{"formula": "TlGaPAs", "sg": "Pmm2", "case": "uniaxial [001] strain of +2%", "xc": "r²SCAN+D3(BJ)", "lowest optical phonon at the zone centre (negative if imaginary) [cm⁻¹]": 52.00}
{"formula": "In5Ga2PAs6", "sg": "R3m", "xc": "SevenNet-0 (machine-learned potential)", "lowest optical phonon at the zone centre (negative if imaginary) [cm⁻¹]": 23.49}
{"formula": "GeSb2Se2Te2", "sg": "Imm2", "xc": "PET-OMAD-S (machine-learned potential)", "lowest optical phonon at the zone centre (negative if imaginary) [cm⁻¹]": -77.12}
{"formula": "rhombohedral BiAlO3", "case": "pressurized to 2.5 GPa", "xc": "GGA-PBEsol", "lowest optical phonon at the zone centre (negative if imaginary) [cm⁻¹]": 83.76}
{"formula": "zinc-blende InAs", "sg": "F-43m", "case": "+1.2% biaxial strain in the (111) plane", "xc": "PBEsol+D3(BJ)", "lowest optical phonon at the zone centre (negative if imaginary) [cm⁻¹]": 219.6}
{"formula": "LaAlTa2O8 (lanthanum aluminum tantalum oxide)", "sg": "P2", "xc": "GGA-PBE", "lowest optical phonon at the zone centre (negative if imaginary) [cm⁻¹]": 50.79}
{"formula": "Hf3ZrO8 (hafnium zirconium oxide)", "sg": "P-43m", "xc": "SevenNet-l3i5 (machine-learned potential)", "lowest optical phonon at the zone centre (negative if imaginary) [cm⁻¹]": -130.3}
{"formula": "tin nitride (Sn3N4)", "sg": "I-43d", "xc": "SevenNet-0+D3(BJ) (machine-learned potential)", "lowest optical phonon at the zone centre (negative if imaginary) [cm⁻¹]": 72.48}
{"formula": "Zn3Bi2S2Cl8", "sg": "C2/m", "xc": "DFT-LDA", "lowest optical phonon at the zone centre (negative if imaginary) [cm⁻¹]": -29.59}
{"formula": "RbOs2C6 (rubidium osmium carbide)", "sg": "Fd-3m", "xc": "MACE-MPA-0 (machine-learned potential)", "lowest optical phonon at the zone centre (negative if imaginary) [cm⁻¹]": -97.41}
{"formula": "Li2PbGeTe4", "sg": "I-4", "xc": "SevenNet-0+D3(BJ) (machine-learned potential)", "lowest optical phonon at the zone centre (negative if imaginary) [cm⁻¹]": 14.57}
{"formula": "rhombohedral Sb", "sg": "R-3m", "case": "-2% biaxial strain in the (0001) plane", "xc": "GGA-PBEsol", "lowest optical phonon at the zone centre (negative if imaginary) [cm⁻¹]": 104.1}
{"formula": "Cd2SSe", "sg": "P-4m2", "case": "(001) in-plane biaxial strain of -3%", "xc": "Stillinger-Weber (force field)", "lowest optical phonon at the zone centre (negative if imaginary) [cm⁻¹]": 119.8}
{"formula": "HgZnSeTe", "sg": "Pmm2", "xc": "PET-OMat-S (machine-learned potential)", "lowest optical phonon at the zone centre (negative if imaginary) [cm⁻¹]": 30.32}
{"formula": "hcp Ag", "sg": "P63/mmc", "case": "+0.5% uniaxial strain along [0001]", "xc": "EAM (force field)", "lowest optical phonon at the zone centre (negative if imaginary) [cm⁻¹]": 62.32}
{"formula": "Ge7SnS4Se4", "sg": "Cmmm", "xc": "MACE-MPA-0 (machine-learned potential)", "lowest optical phonon at the zone centre (negative if imaginary) [cm⁻¹]": -121.3}
{"formula": "Sr2LaNbO6 (strontium lanthanum niobium oxide)", "sg": "P4/mmm", "xc": "MACE-MPA-0 (machine-learned potential)", "lowest optical phonon at the zone centre (negative if imaginary) [cm⁻¹]": -299.5}
{"formula": "BaRu2Bi2", "sg": "I4/mmm", "xc": "GGA-PBE", "lowest optical phonon at the zone centre (negative if imaginary) [cm⁻¹]": 59.20}
{"formula": "GeZrO4", "sg": "Cmmm", "xc": "PW91", "lowest optical phonon at the zone centre (negative if imaginary) [cm⁻¹]": 104.7}
{"formula": "Al2PAs", "sg": "P3m1", "case": "-2% uniaxial strain along [0001]", "xc": "GGA-PBEsol", "lowest optical phonon at the zone centre (negative if imaginary) [cm⁻¹]": 78.13, "mean electronic relative permittivity": 8.941}
{"formula": "Zn2SSe", "sg": "P3m1", "case": "(0001) in-plane biaxial strain of -2.4%", "xc": "GGA-PBEsol", "lowest optical phonon at the zone centre (negative if imaginary) [cm⁻¹]": 33.93, "mean electronic relative permittivity": 6.722, "long-wavelength refractive index (mean over directions)": 2.593}
{"formula": "Ba2ZrS4", "sg": "I4/mmm", "case": "+1% biaxial strain in the (001) plane, other dimensions held", "xc": "PET-OMAD-S (machine-learned potential)", "lowest optical phonon at the zone centre (negative if imaginary) [cm⁻¹]": 35.12}
{"formula": "Hf-Nb compound HfNb5", "sg": "P2/m", "xc": "PET-OMat-S (machine-learned potential)", "lowest optical phonon at the zone centre (negative if imaginary) [cm⁻¹]": 55.85}
{"formula": "rutile tin dioxide", "xc": "GGA-PBE", "lowest optical phonon at the zone centre (negative if imaginary) [cm⁻¹]": 110.8}
{"formula": "LiAu2SbI6", "sg": "P4/m", "xc": "SevenNet-l3i5+D3(BJ) (machine-learned potential)", "remark": "doubtful: it relaxed to a cell whose proportions differ from the given one's by over 8%", "lowest optical phonon at the zone centre (negative if imaginary) [cm⁻¹]": -60.31}
{"formula": "zinc-blende CdSe", "sg": "F-43m", "case": "-1.5% uniaxial strain along [001]", "xc": "PET-OMat-S (machine-learned potential)", "lowest optical phonon at the zone centre (negative if imaginary) [cm⁻¹]": 154.4}
{"formula": "Lu-Y-Hg compound LuYHg6", "sg": "R-3m", "xc": "MACE-MPA-0 (machine-learned potential)", "lowest optical phonon at the zone centre (negative if imaginary) [cm⁻¹]": 28.14}
{"formula": "h-BN-type magnesium oxide", "case": "pressurized to 4 GPa", "xc": "DFT-LDA", "lowest optical phonon at the zone centre (negative if imaginary) [cm⁻¹]": 297.3}
{"formula": "Y4AlN5 (yttrium aluminum nitride)", "sg": "R-3m", "xc": "MACE-MPA-0 (machine-learned potential)", "lowest optical phonon at the zone centre (negative if imaginary) [cm⁻¹]": 74.93}
{"formula": "GeSnO3", "sg": "Amm2", "xc": "GGA-PBE", "lowest optical phonon at the zone centre (negative if imaginary) [cm⁻¹]": -219.2}
{"formula": "Pb2YNbO6 (lead yttrium niobium oxide)", "sg": "Fm-3m", "xc": "DFT-LDA", "lowest optical phonon at the zone centre (negative if imaginary) [cm⁻¹]": -205.3}
{"formula": "In3GaSe4 (indium gallium selenide)", "sg": "P3m1", "xc": "PET-OMAD-S+D3(BJ) (machine-learned potential)", "lowest optical phonon at the zone centre (negative if imaginary) [cm⁻¹]": 14.27}